Calculated properties

r²SCAN+U run on Sr2CoVO6 (Fm-3m) finished: calculated smallest valence-to-conduction band separation at the same k-point = 1.60 eV
r²SCAN+rVV10 run on orthorhombic MnIBr (No. 17) finished: calculated smallest valence-to-conduction band separation at the same k-point = 3.20 eV
HSE06+D3 run on Cu2Al2SeS3 (Cmm2) finished: calculated smallest valence-to-conduction band separation at the same k-point = 2.50 eV, crystallographic density D_x = 3.98 g/cm³, E_compound − E_competing phases = 19 meV/atom
r2SCAN run on cubic Al6Ca4O12Te (No. 217) finished: calculated smallest valence-to-conduction band separation at the same k-point = 3.67 eV
HSE06 run on orthorhombic Er2TeS2 (No. 71) (remark: 4f levels left out) finished: calculated smallest valence-to-conduction band separation at the same k-point = 2.84 eV
HSE06 run on rhombohedral InF3 (No. 167) finished: calculated smallest valence-to-conduction band separation at the same k-point = 6.51 eV [experimental value: band gap 8.2 eV]
HSE06 run on CdTaAsO6 (P312) finished: calculated smallest valence-to-conduction band separation at the same k-point = 4.20 eV
r2SCAN run on trigonal ScGeSbO6 (No. 150) finished: calculated smallest valence-to-conduction band separation at the same k-point = 3.85 eV
HSE06 run on monoclinic Zn3S2F2 (No. 8) finished: calculated smallest valence-to-conduction band separation at the same k-point = 3.47 eV
HSE06+D3 run on trigonal Pb2BO3I (No. 150) finished: calculated smallest valence-to-conduction band separation at the same k-point = 4.03 eV, crystallographic density D_x = 6.53 g/cm³, E_compound − E_competing phases = -17 meV/atom
HSE06 run on WMoO6 (Pmn21) finished: calculated smallest valence-to-conduction band separation at the same k-point = 3.64 eV
rev-vdW-DF2 run on Na2Tl2OBr2 (I4/mmm) finished: calculated smallest valence-to-conduction band separation at the same k-point = 2.40 eV
HSE06 run on BaLuInO4 (Pnma) finished: calculated smallest valence-to-conduction band separation at the same k-point = 4.40 eV
HSE06+D3 run on Be2TeSe (I-42d) finished: calculated smallest valence-to-conduction band separation at the same k-point = 2.82 eV, crystallographic density D_x = 4.99 g/cm³, E_compound − E_competing phases = 25 meV/atom
HSE06+D3 run on tetragonal PbIF (No. 129) finished: calculated smallest valence-to-conduction band separation at the same k-point = 2.48 eV, crystallographic density D_x = 7.73 g/cm³, E_compound − E_competing phases = -18 meV/atom
HSE06 run on NaMgAlH6 (R3) finished: calculated smallest valence-to-conduction band separation at the same k-point = 3.47 eV
r²SCAN+rVV10 run on FrHf2N3 (P-3m1) finished: calculated smallest valence-to-conduction band separation at the same k-point = 2.19 eV
HSE06 run on AlPO4 (C2/c) finished: calculated smallest valence-to-conduction band separation at the same k-point = 7.49 eV
HSE06 run on orthorhombic Rb2Si3B2O10 (No. 43) finished: calculated smallest valence-to-conduction band separation at the same k-point = 7.31 eV
r²SCAN+rVV10 run on Ag2TaSbO6 (R-3) finished: calculated smallest valence-to-conduction band separation at the same k-point = 2.61 eV
optB86b-vdW run on trigonal CdCuI3 (No. 156) finished: calculated smallest valence-to-conduction band separation at the same k-point = 1.16 eV
HSE06 run on orthorhombic YTeI (No. 59) finished: calculated smallest valence-to-conduction band separation at the same k-point = 2.03 eV
HSE06 run on cubic OsBa2H6 (No. 225) finished: calculated smallest valence-to-conduction band separation at the same k-point = 3.38 eV
HSE06 run on 2H-SnS2 finished: calculated smallest valence-to-conduction band separation at the same k-point = 2.74 eV [experimental value: smallest direct gap 2.88 eV (CdI2 type (C6), direct transition, optical absorption)]